First-principles data

At the DFT (PBEsol) level, Ba3ZnP2O [P4/mmm] shows an E_f of -1.25 eV atom⁻¹.
At the optB88-vdW level, V3MnGa2C2 [P-3m1] (17% unlike-species pairs, P-3m1 ordering) (remark: doubtful: it includes the strain energy of another functional's geometry) shows an E_f of -0.44 eV atom⁻¹.
At the DFT (r2SCAN) level, Zn2HfSiO6 [R3] shows an E_f of -2.60 eV atom⁻¹.
At the rev-vdW-DF2 level, Zr2ReTe6 [C2/m] shows an E_f of -0.49 eV atom⁻¹.